Calculated properties

When ordered Na₀.₅Li₀.₅BiSe₂ (space group R3m) is calculated with HSE, the theoretical band gap is 1.05 eV.